AgPS in Pnma, (100) facet by r2SCAN → valence band maximum below the vacuum level 4.69 eV